Calculated properties

Crystal & Symmetry & System & Method & Remark & Result \\
\hline
single gas-phase pair of neutral Ba and Re atoms & - & zero of energy at infinitely separated atoms, lowest electronic state obtained & scalar-relativistic r²SCAN & not checked against measurements; lacks spin-orbit coupling, which matters here & interaction potential at an internuclear distance of 1.2 Å 130.5 eV; interaction potential at an internuclear distance of 1.3 Å 83.67 eV; interaction potential at an internuclear distance of 1.4 Å 53.41 eV; interaction potential at an internuclear distance of 1.5 Å 33.34 eV; interaction potential at an internuclear distance of 1.6 Å 20.32 eV; interaction potential at an internuclear distance of 1.8 Å 6.612 eV \\
monoclinic (P21/c) ZrO2 with Sc on 6.25% of the cation sites and compensating vacancies on 1.56% of the O sites & - & clamped to the polar phase's (001) plane at +3% biaxial strain, in its own lowest orientation, one quasi-random Zr30Sc2O63 cell & HSE06 on r²SCAN+rVV10 geometries & not checked against measurements & calculated band gap (counting any defect levels) 4.97 eV \\
amorphous ternary oxide containing indium and gallium in a mole ratio of 1 to 5 & - & O atom (bonded to 1 In and 2 Ga; 3.32 Å from the defect) at an O vacancy (charge 0; the missing O was bonded to 3 Ga; nearest metals Ga at 1.5 Å, Ga at 1.8 Å, Ga at 2.1 Å, Ga at 3.2 Å and Ga at 3.5 Å) & HSE06 on r²SCAN geometries & such values missed their lab check; a learned potential made the glass & ¹⁷O quadrupolar coupling constant C_Q 4.89 MHz \\
aluminum-doped HfO$_2$ in the polar Pca2_1 phase, Al on 6.25% of cation sites with compensating V_O on 1.56% of O sites & - & in-plane cell vectors of the polar phase's (111) plane scaled by 0% biaxial strain, own orientation of lowest energy, one special quasi-random Hf$_{30}$Al$_2$O$_{63}$ cell & DFT (PBEsol) & not checked against measurements & calculated band gap (counting any defect levels) 3.78 eV \\
gallium aluminum nitride GaAl$_7$N$_8$ & No. 8 & As-for-N substitution, ordered alloy, Wyckoff position 2a, neighbors: 3 Al + 1 Ga, mean distance 1.91 Å & r2SCAN meta-GGA & - & Q$_{Bader}$(As), q = +6 1.29 e; Q$_{Bader}$(As), q = +2 -1.21 e; Q$_{Bader}$(As), q = 0 -2.01 e \\
surface-fluorinated β-Ga$_2$O$_3$(010), 11.6 F nm⁻² & - & ligand transfer F* + AlCl(CH3)2 → Cl* + AlF(CH3)2, which hands Cl to a top Ga atom (originally bonded to 3 F and 2 O; already with 1 Cl in place of as many F), simulation cell with a 1.37 nm² cross-section parallel to the surface & transition-state theory on rev-vdW-DF2//r²SCAN+rVV10 & r2SCAN+rVV10 missed its lab check on barriers; a higher saddle may lie on the way; the products lie above the transition state; the surface is metastable, as it has a lower form & log10 of the first-order rate constant in s⁻¹ for reaction of the adsorbed reactant at 150 °C 7.1; log10 of the first-order rate constant in s⁻¹ for reaction of the adsorbed reactant at 250 °C 8.2; log10 of the first-order rate constant in s⁻¹ for reaction of the adsorbed reactant at 350 °C 8.9 \\
Ta-Be compound TaBe$_3$ & No. 166 & r2SCAN-optimized geometry & LAK + Boltzmann transport with a constant mean free path & not checked against measurements & three-axis-averaged transverse orbital Δρ/ρ(0) at Bℓ = 100 T nm (ℓ the mean free path) 1.7 %; three-axis-averaged transverse orbital Δρ/ρ(0) at Bℓ = 1000 T nm (ℓ the mean free path) 54 %; orbital Δρ/ρ (B ∥ I, three-axis average, Bℓ = 100 T nm) 0.97 %; orbital Δρ/ρ (B ∥ I, three-axis average, Bℓ = 1000 T nm) 26 % \\
orthorhombic ruthenium diboride & - & axes a < c < b & r²SCAN + Boltzmann transport with electron-phonon scattering & this method missed its lab check on Hall coefficients for a constant mean free path & low-field Hall coefficient R$_0$ for H ∥ a at T = 295 K 3.33 ×10⁻¹⁰ m³/C; ordinary low-field Hall coefficient R$_H$ for B ∥ b at 295 K (negative for electrons) 4.97 ×10⁻¹⁰ m³/C; ordinary Hall resistivity per unit field ρ$_H$/B at 295 K for weak B along c (negative for electron-like conduction) 9.65 ×10⁻¹⁰ m³/C; direction-averaged initial slope dρ_H/dB of the ordinary Hall resistivity at 295 K (negative if electron-like) 5.98 ×10⁻¹⁰ m³/C; phonon-limited Hall mobility at 295 K from direction-averaged transport coefficients 21 cm²/(V s) \\
AlCl3 adsorbed on hydroxylated rutile SnO2(110), with 4.7 terminal OH and 4.7 bridging OH per nm² & - & coverage 0.78 per nm², intact & RPA@PBEsol//r²SCAN+rVV10 & not checked against measurements; depends on the slab's thickness; counts from the monomer, though the vapour can be largely dimers; a bond of the surface opens & adsorption energy, defined as E(adsorbate/surface) − E(surface) − E(free adsorbate) -2.01 eV \\
P42/nmc tetragonal ZrO$_2$, Al on 6.25% of cation sites, compensating O vacancies on 1.56% of O sites & - & in-plane cell vectors of the polar phase's (001) plane scaled by -3% biaxial strain, own orientation of lowest energy, one special quasi-random Zr$_{30}$Al$_2$O$_{63}$ cell & r²SCAN+rVV10 & - & average Bader charge of Al 2.59 e; average Bader charge of Zr 2.69 e; average Bader charge of O -1.36 e \\
non-crystalline InGaZnO$_4$ & - & O atom (bonded to 1 In, 1 Ga and 2 Zn; 3.08 Å from the defect) at an O vacancy (charge 0; the missing O was bonded to 2 In, 1 Ga and 1 Zn; nearest metals In at 1.8 Å, Zn at 1.9 Å, Ga at 2.2 Å, In at 2.7 Å and Zn at 3.2 Å) & r2SCAN meta-GGA & such values missed their lab check; a learned potential made the glass; the sign means little, as η is near 1 & ¹⁷O quadrupolar coupling constant C_Q 2.24 MHz; EFG asymmetry parameter η 0.92 \\
ruthenium monoaluminide & No. 221 & substrate-free layer, 2.95 nm thick, parallel to the (110) plane, 14 monolayers & RPBE on rescaled r²SCAN geometries & functionals differ widely on its moments & N(E$_F$) 0.875 states/(eV atom) \\
amorphous In-Ga-Zn oxide (In:Ga:Zn = 3:1:1) & - & 11 O atoms (those within 4 Å of the defect) at an O vacancy (charge 0; the missing O was bonded to 2 In and 1 Zn; nearest metals In at 2.0 Å, Zn at 2.1 Å, In at 2.6 Å, In at 2.7 Å and Ga at 3.4 Å) & r2SCAN meta-GGA & not checked against measurements; a learned potential made the glass; it may ionize in a larger cell & mean initial-state O 1s core-level shift (CLS) in binding energy vs. the same atoms without the defect 0.09 eV \\
gas-phase reaction Hf(OtBu)4 + HF → HfF(OtBu)3 + tBuOH & - & - & r²SCAN-D4//PBE0-D3(BJ) & not checked against measurements; the saddle lies below the separated products; the reactants first form a complex; the barrier from the reactants' complex may be much higher & enthalpy of activation at 298 K (one step, relative to separated reactants) -57.0 kJ mol⁻¹ \\
a-In–Ga–Zn–O with cation ratio In:Ga:Zn = 3:1:2 & - & O atom (bonded to 2 In, 1 Ga and 1 Zn; 3.09 Å from the defect) at interstitial H (charge -1; as H on metal; nearest metals In at 1.7 Å, Zn at 2.4 Å, Zn at 2.4 Å, Zn at 2.5 Å and In at 2.8 Å) & HSE06 on r²SCAN geometries & such values missed their lab check; a learned potential made the glass; usually not the lowest form at this charge & ¹⁷O quadrupolar coupling constant C_Q -2.38 MHz \\
vacant O site near the boundary between Al$_2$O$_3$ and GaN(0001) & - & Ga-face (0001) GaN/amorphous Al$_2$O$_3$ interface 1, 1.1 Å on the a-Al$_2$O$_3$ side, bonded to 2 Al + 1 Ga & HSE06 hybrid DFT & one site in one model; a metastable level; includes a wider rearrangement of the stack; not converged with the cell's size; a lower structure may be missing; this method missed its lab check & E$_t$ − E$_v$ (+2/+1), GaN 2.55 eV; energy from the +2/+1 defect transition level up to the GaN CBM 0.66 eV; thermodynamic transition level ε(+2/+1) relative to the valence band maximum of amorphous Al$_2$O$_3$ 3.09 eV; E$_C$ − E$_t$ (+2/+1, a-Al$_2$O$_3$) 2.35 eV \\
fcc Cu grain boundary (Σ11, asymmetric tilt, planes (441)/($\bar{2}$$\bar{2}$5), rotation axis [1$\bar{1}$0]) & - & - & r2SCAN meta-GGA & not checked against measurements; a lower structure may exist; the work of separation may be too high; may not be converged; may depend on the cell's size & separation energy 3.01 J m⁻² \\
pseudomorphic Pd on Ag(111) & - & - & RPBE & the same calculation in r2SCAN+rVV10 missed its lab check on wetting; this method wrongly makes the bulk metal magnetic & formation energy per atom of monolayer 1 relative to the unstrained bulk metal (negative = wetting) 0.18 eV; formation energy per atom of monolayer 2 relative to the unstrained bulk metal 0.17 eV; formation energy per atom of monolayer 3 relative to the unstrained bulk metal 0.04 eV; Δγ for the first monolayer, bulk-metal reference 0.38 J m⁻² \\
SiO$_2$/4H-SiC(11$\bar{2}$0) stack & - & C atom (bonded to 1 O at 1.45 Å and 3 Si at 1.86 to 1.92 Å; 2.2 Å from the defect's centre; 0.7 Å into the 4H-SiC from the interface) at a Si dangling bond (backed by three C) with added F (charge 0; 0.2 Å into the 4H-SiC from the interface) in a stack & HSE06 ΔSCF & atoms' shifts narrowly missed their lab check; one small model of the interface & C 1s XPS chemical shift from the mean binding energy in the defect-free 4H-SiC interior 1.67 eV \\
Nb on free-standing graphene with an O_4 divacancy (O substituting rim carbons) & - & - & rev-vdW-DF2 on r²SCAN+rVV10 geometries & the same calculation in r2SCAN+rVV10 missed its lab check & transition-state energy for penetration relative to the free atom -3.35 eV; energy at the through-sheet saddle point with respect to an adatom on the defect-free sheet -1.88 eV \\
PtSi(011) surface reaction cyclo[CH(SiCl$_2$)CHCHCHCH]* → cyclo[CH(SiCl)CHCHCHCH]* + Cl* (silicon termination, unit cell with b < a < c) & - & - & harmonic transition-state theory on RPBE//rev-vdW-DF2 & - & 200 °C forward rate constant, log10(k/s⁻¹) 10.5; 300 °C forward rate constant, log10(k/s⁻¹) 10.9; 400 °C forward rate constant, log10(k/s⁻¹) 11.3; log10 of the site-normalized backward rate constant in s⁻¹ at unit coverages, 300 °C 6.5 \\
molybdenum & No. 229 & cleavage along a (110) plane decorated with H interstitials, hydrogen sheet concentration 3.56/nm², equivalent to 1 in every 4 primitive planar cells, neutral supercell, split at an interlayer distance of 2.23 Å & PBEsol on rescaled r²SCAN geometries & not checked against measurements & rigid ΔW$_{sep}$ per H atom (doped minus pure crystal) -1.06 eV; critical stress σ$_c$ for rigid cleavage, estimated at the r²SCAN peak-stress opening 37.4 GPa; estimated change in peak cohesive stress (σ$_{max}$ − σ$_{max}$,pure)/σ$_{max}$,pure at the r2SCAN peak-traction opening -7.5 % \\
gas-phase reaction VO(OiPr)3 → VO(OiPr)2 + OiPr & - & - & PBE0-D3(BJ) & - & initial-state V-O bond length for the ligand that is lost 1.754 Å; total Wiberg-Mayer bond index to the leaving ligand 0.95; relaxed stretching force constant of the bond being broken 400 N/m; q$_{Bader}$(LG), reactant (LG = leaving group) -0.49 e; vertical electronic dissociation energy (unrelaxed fragments) 390 kJ mol⁻¹ \\
zinc-blende SiGe & F-43m & interstitial F next to interstitial O, an ordered alloy, charge -1, Cs symmetry, local vibrational mode: the 6th highest of 7 found about its light atoms, in a phonon gap & r2SCAN meta-GGA & its lab check passed, but had no case like this; the defect has a further local mode, which wasn't calculated & ω$_{harm}$ 253 cm-1; ¹⁸O-labelled mode wavenumber in the harmonic approximation (label replacing the ¹⁶O of the defect) 252 cm-1 \\